First-principles data

formula, symmetry, system, functional, remark, result
Sr5Sn2P6, Pbam, "(100) surface, ending in half a plane of Sr over P, from the bulk band edges", HSE06, -, EA 2.13 eV
Ba(NO₃)Cl(100) surface, Pnma, "O-terminated, with half a plane of N, 2 O, Cl and Ba beneath, from the bulk band edges", HSE06, -, valence band maximum below the vacuum level 9.11 eV
NaLiB₂N₂H₁₀, P1̄, self-trapped hole polaron, r2SCAN, -, trapping energy 1.13 eV; height of the level above the top of the valence band 2.56 eV; lattice deformation energy 1.43 eV
Ni₇Pt(100) surface, Fm3̄m, "terminated by 4 Ni, with Ni₃Pt beneath and, on the other side, Ni₃Pt-terminated, with 4 Ni beneath", r2SCAN, -, surface energy averaged over both terminations 2.43 J m-2; tensile surface stress averaged over both faces and all in-plane directions 2.0 N/m
ScRhTe(111) surface, F4̄3m, "Sc-terminated, with Rh beneath, from the bulk band edges", r2SCAN, -, valence band maximum below the vacuum level 3.27 eV
HfZrO4, Pc, "La on Zr's site next to Si on Hf's site, an ordered alloy", r2SCAN, -, ε(0/-) − E_v 0.33 eV
alpha-Al₂O₃, R3̄c, N-for-O substitution, PBE0, N_O(+4) may not be converged, ε(4+/3+) − E_v 0.57 eV
Ti2Ga0.25Ge0.75C, P63/mmc, random alloy, r2SCAN, -, average Ti–Ga nearest-neighbor distance 2.76 angstrom; average Ti–Ge nearest-neighbor distance 2.75 angstrom; mean nearest-neighbour Ga–Ga distance 3.04 angstrom; average Ga–Ge nearest-neighbor distance 3.06 angstrom; mean nearest-neighbour Ge–Ge distance 3.10 angstrom
Ca2HfO4, Pbam, "Li on Ca's site, in the growth that favours it most", r²SCAN with HSE06 band edges, -, formation energy at the VBM for charge state +1 1.62 eV; formation energy at the VBM for charge state 0 1.95 eV; formation energy at the VBM for charge state -1 2.92 eV
alpha-quartz SiO₂, -, C-for-Si substitution, r²SCAN with HSE06 band edges, -, no. of unpaired e⁻ (charge +1) 1; no. of unpaired e⁻ (charge 0) 0.00; no. of unpaired e⁻ (charge -2) 0.00
Ag2NiCr2S6, C2/m, "(11-1) surface, ending in S over AgCr, from the bulk band edges", HSE06, -, EA 5.41 eV
Ge₃Si, P4̄m2, "neutral vacant Ge site, under Ge-rich growth conditions, 1a site at x = 0, y = 0, z = 0", r2SCAN, -, formation energy before relaxation 3.47 eV; net moment change 0.0 μB